{"formula": "InGaZnO4 (amorphous, low density, 5.24 g/cm³)", "case": "O atom (bonded to 1 In, 1 Ga and 2 Zn; 3.01 Å from the defect) at interstitial H (charge -1; as a hydroxyl; nearest metals Zn at 2.4 Å, In at 2.6 Å, In at 3.0 Å, Ga at 3.2 Å and Ga at 3.2 Å)", "xc": "HSE06 on r²SCAN geometries", "remark": "such values missed their lab check; a learned potential made the glass; metals trap two of the electrons, and in HSE06 such forms are almost never as stable as charge +1; includes a lasting rearrangement of the glass; the sign means little, as η is near 1", "oxygen-17 quadrupolar coupling C_Q [MHz]": -2.64}